Compound, Space group, System, Functional, Calculated electronic band gap [eV]
Rb2NiSb2, -, "(100)-oriented film, ~7 Å thick, indexed on the ordered crystal's axes", HSE12, 1.51
Mg2In7, P-31m, -, HSE06 hybrid DFT, 0.00
Rh2Si, Pnma, "(010) surface, 7.8 Å film", HSEsol, 0.00
Cd2HgTe3, Cmc21, -, r2SCAN meta-GGA, 0.63
YC, C2/m, -, HSE06 hybrid DFT, 0.00
YbNi2P2, I4/mmm, -, HSE06 hybrid DFT, 0.00
ordered Ba0.8Ca0.2Te, -, "(11-20)-oriented film, thickness ≈ 10 Å, indexed as {110} in the underlying cubic cell", HSE06 hybrid DFT, 2.24
Sc2HfB6(10-10), P6/mmm, 9.4 Å thin film, HSE12, 0.00
ordered In0.5Ga0.5As0.5Sb0.5, P222_1, -, HSE12+SOC, 0.22
FePtCu2(100), I-4m2, 5.5 Å thin film, HSE06 hybrid DFT, 0.00
TaCoTe5, Cmcm, "sheet, 2 layers", DFT (PBEsol), 0.00
Ca2ScCu9, C2/m, -, DFT (PBEsol), 0.00